DFT results

Crystal, Symmetry, System, Functional, Remark, Result
hexagonal Au2Sb, No. 194, "(0001) facet, film thickness 12.8 Å", PET-OMat-S (machine-learned potential), -, surface energy γ 0.94 J/m2
HfPo, Fm-3m, "(001) surface, 8.9 Å film", GAM, -, work function φ 3.45 eV
cubic V15Al, No. 221, "neutral B in an interstitial position, calculated in a cell of 32 atoms", TM, -, DOS near EF (about ±0.4 eV) 1.259 states/eV per atom
Pd3NiSe6, R3, "S substituting for Se (site 1 of 2), 1 in 24", PET-MAD-S 1.6 (machine-learned potential), -, energy of substitution 0.04 eV
trigonal HfNbSnS6, No. 149, "2D sheet, 1-layer", rev-vdW-DF2, -, formation energy -0.99 eV/atom
orthorhombic Ga4NPAs2, No. 38, "Si-for-As substitution, 1 of 8 replaced", r2SCAN+rVV10, -, energy of substitution 1.56 eV
Hf2Nb2Ti3C7, R-3m, "B substituting for C (next to 3 Hf and 3 Nb), 4.76% B", r2SCAN, -, a-axis length 3.167 Å; c-axis lattice parameter 54.12 Å; average of the 6 shortest interatomic distances from the doping site 2.299 Å; relative change in volume per atom 0.443 %
tetragonal LaScTiIr2, No. 119, "Hf-for-Sc substitution, 1 of 5 replaced", PET-OMAD-S (machine-learned potential), -, energy of substitution -0.04 eV
triclinic Mg5Zn4Al4, No. 2, "neutral vacant Mg site (4-fold site), calculated in a cell of 26 atoms", SOGGA, -, DOS near EF (about ±0.4 eV) 0.387 states/eV per atom
monoclinic Hg2Zn3Se3STe, No. 6, -, HSE06, doubtful: it includes the strain energy of another functional's geometry, "E_mix (ref. Hg2Zn3Se4Te and Hg2Zn3S4Te, both R3m) 2.497 meV per atom"
tetragonal ordered Y3In0.75Al0.25, No. 123, "neutral vacant In site (site 1 of 2), 32-atom simulation cell, with respect to the elemental phases", mBEEF, doubtful: it includes the strain energy of another functional's geometry, formation energy 3.99 eV
triclinic Pb3CdSn3Te7, No. 1, "neutral antisite Te on the Sn sublattice (site 3 of 3), calculated in a cell of 28 atoms", r2SCAN, -, mean radial shift ⟨Δr⟩ of the defect's first neighbours (negative if inward) 0.070 Å; maximum atomic displacement in the host lattice 0.590 Å